crystal & symmetry & system & functional & remark & result \\
\hline
Hf2ZrPbSe8 & P3m1 & - & HSE06+D3(BJ) & - & formation energy -1.15 eV per atom \\
Pd$_4$Se & #114 & - & PET-OMat-S (machine-learned potential) & without LO-TO splitting & highest zone-center phonon 218 cm⁻¹ \\
L21 TiCu$_2$Al & - & ε$_{biax}$ = +0.8% in the (001) plane & EAM (force field) & - & lowest optical phonon at the zone centre (negative if imaginary) 153.5 cm⁻¹ \\
CuC$_4$N$_2$H$_4$Cl$_2$ & #12 & pressurized to 6 GPa & r²SCAN+D4 & - & largest spin moment on one atom 0.602 μB \\
BaMgAu$_2$Ga & #119 & - & DFT-LDA & - & volume 22.5 Å³ per atom \\
GaAl$_2$AsN$_2$ & #156 & - & rSCAN & - & calculated band gap 0.00 eV \\
TiCrMo & Imma & - & OFR2 & - & volume 14.8 Å³ per atom \\
NbMoSi$_4$C$_6$ & #156 & - & HSE06 hybrid DFT & - & density of states within about 0.4 eV of the Fermi level 0.195 states/eV per atom; spin polarisation near the Fermi level 2.53 %; largest spin moment on one atom 0.305 μB \\
ZrV$_2$N$_3$ & #129 & - & r2SCAN meta-GGA & - & volume 10.0 Å³ per atom \\
LaNaS$_2$ & #160 & - & SCAN0 & - & calculated band gap 4.30 eV \\
Sc3AlN4 & I4/mmm & at 2.5 GPa & PET-OMat-S (machine-learned potential) & - & volume 10.8 Å³ per atom \\
B$_4$P$_2$AsSb & #115 & - & GGA-PBEsol & without LO-TO splitting & highest zone-center phonon 744 cm⁻¹ \\
InGa$_2$N$_2$As & #156 & pressurized to 5 GPa & HSE06 hybrid DFT & - & calculated band gap 0.00 eV \\
BeLi$_2$SnS$_4$ & #82 & - & r2SCAN meta-GGA & - & static dielectric constant 7.5 \\
SnHfF6 & Fm-3m & - & HSE06 hybrid DFT & - & calculated band gap 5.84 eV \\
LaNiRuSi$_2$ & #119 & - & GGA-PBEsol & - & formation energy -0.83 eV per atom \\
PdPtSi$_2$ & #26 & - & r2SCAN meta-GGA & - & density 9.948 g/cm³; mean distance to the nearest neighbour 2.425 Å; lattice constant a 3.551 Å; lattice constant b 6.018 Å; lattice constant c 5.588 Å; mean distance from the Pd site to its 10 nearest neighbours 2.670 Å \\
ordered ScAl$_{0.25}$Ga$_{0.75}$ & #8 & - & GGA-PBEsol & - & volume 19.1 Å³ per atom \\
Ga$_2$AlN$_2$P & #8 & - & PET-OMAD-S (machine-learned potential) & - & elastic Debye temperature 578.3 K \\
CuNi$_2$Co & #123 & - & PBEsol+SOC & - & density of states within about 0.4 eV of the Fermi level 1.381 states/eV per atom; largest spin moment on one atom 1.725 μB; largest orbital moment on one atom, in size 0.142 μB \\
LaCoPt$_2$Al$_2$ & #66 & - & PET-OMat-S (machine-learned potential) & - & bulk modulus 133 GPa \\
ScSbCr2O6 & R3 & - & optB86b-vdW & not the ground state & magnetic moment 0.60 μB per atom \\
YCu$_2$Al$_3$ & #191 & - & GGA-PBEsol & - & volume 16.2 Å³ per atom \\
GaAlSe2 & Pnma & on the lattice of GaAlTe2 & HSE06 hybrid DFT & doubtful: a control may not isolate what it is meant to, or may not be quite as described & calculated band gap 2.24 eV \\